Simulation summary

HSE06 hybrid DFT run on cesium hexafluoroplatinate(IV) (P-3m1, no. 164), (11-20) surface plane, 9.3 Å thick film finished: mean nearest-neighbour distance = 2.172 angstrom, vertical distance between the film's topmost and bottommost nuclei = 8.874 angstrom, minimum interatomic distance = 1.919 angstrom